Simulation summary

A surface Pd atom (bonded to 9 Pd, and to N of the adsorbate; 0.3 Å above the adsorbate-free surface's top heavy atom; one of 3 alike) beside intact adsorbed HfCp(NMe2)3 on bare Pd(111) (coverage 0.95 per nm²) was studied in r2SCAN+rVV10, where its shortest Pd–Pd bond equals 2.76 Å, its largest bonded Pd–Pd distance equals 2.94 Å and its Pd–N(ads) bond length equals 2.18 Å.